{"formula": "pristine cubic TaN(100), distorted", "case": "reaction Hacac → acac* + H* (by O-H scission, with the H going to the surface's N; Hacac = acetylacetone (enol)), 1.54 nm² supercell, gas pressure 10 Pa", "xc": "transition-state theory on r2SCAN+rVV10", "remark": "this method missed its lab check on sticking probabilities; a lower path may exist; a structure isn't fully relaxed; its electronic state is in doubt; the ideal slab's distortion is peculiar to this cell", "Arrhenius activation energy referenced to the adsorbed state at 250 °C [eV]": 1.32, "base-10 logarithm of the Arrhenius A factor for reaction from the adsorbed precursor state in s⁻¹ at 250 °C": 13.2, "log10 of the forward rate constant from the adsorbed state (s⁻¹) at 250 °C": 0.4, "lg(k_rev/s⁻¹), T = 250 °C": 0.0, "log10 of forward reaction events per site per second at 250 °C, disregarding the reverse reaction": 0.4}
{"formula": "amorphous RuO2 film on Ru(0001) bearing 3.8 OH/nm² (model of the native oxide on Ru)", "case": "reaction HfCp2Cl2 → Hf(C5H5)Cl2* + C5H5* (with further changes of bonds; HfCp2Cl2 = dichlorobis(cyclopentadienyl)hafnium), 1.57 nm² of surface per supercell", "xc": "r2SCAN+rVV10", "remark": "not checked against measurements; one patch of a glass that a learned potential made; other bonds change too", "energy of the adsorbed products relative to the separated reactants [eV]": -1.91}
{"formula": "Co(0001) with 1 ML of H in fcc hollow sites", "case": "reaction Mo(CO)6 → Mo(CO)5* + CO*, 0.84 nm² of surface per supercell", "xc": "r2SCAN+rVV10", "remark": "this method missed its lab check on barriers", "ΔE‡ (from the adsorbed state) [eV]": 1.15, "TS energy relative to separated reactants [eV]": 0.69}
{"formula": "Pt(111) (clean surface)", "case": "reaction Ru(tmm)(CO)3 → C7H5O3Ru* + H* (by C-H scission; Ru(tmm)(CO)3 = tricarbonyl(trimethylenemethane)ruthenium) at a full inhibitor layer of butylphosphonic acid (bound by BuPO3H2 → PC4H10O3* + ½ H2; 4.8 per nm²), less one molecule per cell,, 1.67 nm² of surface per supercell", "xc": "rev-vdW-DF2//r2SCAN+rVV10", "remark": "not checked against measurements; an unconfirmed saddle; the reference layer relaxed to a lower form", "TS energy relative to separated reactants [eV]": 1.16, "ΔE‡ (from the adsorbed state) [eV]": 1.79, "shift of the transition-state energy by the inhibitor, inhibited less uninhibited surface, each at its best site [eV]": 3.48}
{"formula": "amorphous HfO2 with 6.7 OH per nm²", "case": "reaction O-H* + Y(MeCp)3 → O-Y(MeCp)2* + MeCpH (Y(MeCp)3 = tris(methylcyclopentadienyl)yttrium) at a full inhibitor layer of (dimethylamino)trimethylsilane (bound by SiMe3(NMe2) + H* → SiC3H9* + C2H7N; 2.5 per nm²), 1.19 nm² cell, gas at 10 Pa", "xc": "transition-state theory on ωB97M-V//r2SCAN+rVV10", "remark": "not checked against measurements; a surface atom is drawn up, over an unknown barrier; one patch of a glass that a learned potential made; with estimated vibrations", "Arrhenius desorption energy E_des of the gaseous product, T = 250 °C [eV]": 0.59, "log10 of the first-order rate constant for desorption of the gaseous product in s⁻¹ at 250 °C": 11.4}
{"formula": "bare NiAl(110)", "case": "reaction BuSH → SH* + C4H9* (BuSH = butanethiol), 0.92 nm² cell", "xc": "rev-vdW-DF2//r2SCAN+rVV10", "remark": "not checked against measurements", "annealed-surface reaction energy, separated reactants to adsorbed products [eV]": -0.98}
{"formula": "Cu2O(100) with 5.6 bridging OH per nm² (a model of copper's native oxide), carrying the product of MoCp2H2 → MoH(C5H5)2* + H*", "case": "H2 adsorbed, 1.43 nm² supercell, gas pressure 10 Pa", "xc": "transition-state theory on rev-vdW-DF2//r2SCAN+rVV10", "remark": "not checked against measurements", "common logarithm of the fraction of sites occupied by the intact molecule at equilibrium at 250 °C, disregarding reactions": -7.2}
{"formula": "Mo(110)-(2×1)-O (0.5 ML, threefold hollow sites)", "case": "reaction [C4H9S]* + Ru(tmm)(CO)3 → [C4H9S]Ru(tmm)(CO)2* + CO (Ru(tmm)(CO)3 = tricarbonyl(trimethylenemethane)ruthenium) at a full inhibitor layer of butanethiol (bound by BuSH → C4H9S* + ½ H2; 5.0 per nm²), less one molecule per cell,, 1.82 nm² of surface per supercell", "xc": "r2SCAN+rVV10", "remark": "an unconfirmed saddle; the reference layer relaxed to a lower form", "net Bader charge of the reacting S atom at the TS [e]": -0.43, "net Bader charge of the reacting Ru atom at the TS [e]": 0.85, "net Bader charge of the reacting C atom at the TS [e]": 1.15}